Task: estimate the BLYP result for Li2BiNbO6 (R-3).
Answer: computed band gap 1.16 eV

Task: estimate the DFT-LDA result for Pd substituting for Ag (site 1 of 2) in 4H-Ag (P63/mmc) (1 in 36) (remark: doubtful).
Answer: density of states within about 0.4 eV of the Fermi level 0.289 states/eV per atom

Task: estimate the rev-vdW-DF2 result for a 2D slab of rhombohedral GeBi2Te4 (R3m) (N = 2 layers) (remark: doubtful).
Answer: work function 4.46 eV

Task: estimate the DFT (PBEsol) result for Mg3Al2O6 (R3m).
Answer: formation energy -2.84 eV per atom

Task: estimate the PW91 result for the (010) face of monoclinic hafnium niobium nitride HfNbN2 (C2/m) (d_slab = 7.7 Å).
Answer: work function 3.53 eV

Task: estimate the DFT (PBE) result for a neutral H_i center in tetragonal Sr2NiTeO6 (I4/m) (supercell size: 30 atoms).
Answer: net spin moment of the cell 5.034 μB and largest spin moment on one atom 1.451 μB

Q: What does DFT (PBEsol) give for a neutral V_Ta center in monoclinic LiGeTaO5 (C2/c) (supercell size: 32 atoms)?
A: The net spin moment of the cell is 5 μB and the largest spin moment on one atom is 0.739 μB.

Q: What does DFT (PBEsol) give for orthorhombic HfZrW3Ti3Si8 (Pmm2) (remark: doubtful: it includes the strain energy of another functional's geometry)?
A: The energy of mixing from Zr2W3Ti3Si8 and Hf2W3Ti3Si8 in the Pmm2 structure is -0.685 meV/atom.